First-principles data

Compound	System	Functional	Remark	Ga 2p core-level binding energy shift relative to the Ga average in the defect-free film [eV]
amorphous InGaZnO4 (cooled at 3 K/ps)	Ga atom (neighbours O at 1.82, 1.83 and 1.89 Å; H at 1.63 Å; nearest metal Ga at 3.11 Å; 1.63 Å from the defect) at an O vacancy holding one H (charge +1; as H on metal; the missing O was bonded to 1 Ga and 3 Zn; nearest metals Ga at 1.8 Å, Zn at 1.9 Å, Zn at 2.9 Å, Zn at 3.1 Å and Ga at 3.3 Å)	HSE06 ΔSCF on r2SCAN geometries	not checked against measurements; a learned potential made the glass; includes a lasting rearrangement of the glass; without the cell's charged background, about 0.2 eV higher per unit of positive charge	-0.06